orthorhombic Pd₂FeSe₂ (space group Ibam, No. 72)
functional: GGA-PBEsol
volumetric mass density: 9.24 g cm⁻³
energy relative to competing phases: -17 meV atom⁻¹
density of states at the Fermi level: 0.30 per eV per atom

orthorhombic BeSiN2 (space group Pna21)
functional: r2SCAN meta-GGA
volumetric mass density: 3.24 g cm⁻³
energy relative to competing phases: -143 meV atom⁻¹
E_coh: 5.91 eV per atom
measured: density = 3.24 g/cm³ (298 K, X-ray)

triclinic Nb₂CaS₆ (space group P1, No. 1)
functional: r2SCAN meta-GGA
volumetric mass density: 3.53 g cm⁻³
energy relative to competing phases: 105 meV atom⁻¹
E_coh: 4.90 eV per atom
density of states at the Fermi level: 0.45 per eV per atom

monoclinic Cd₄CuO₅ (space group C2/c, No. 15)
functional: r2SCAN+U
volumetric mass density: 7.88 g cm⁻³
energy relative to competing phases: 27 meV atom⁻¹